{"compound": "orthorhombic Cu4BaAs2", "space_group": "No. 65", "system": "(100) in-plane biaxial strain of +1.2%", "method": "GGA-PBEsol", "density of states within about 0.2 eV of the Fermi energy [states/eV per atom]": 0.384, "mean in-plane stress σ_∥ (positive = tensile) [GPa]": 1.672}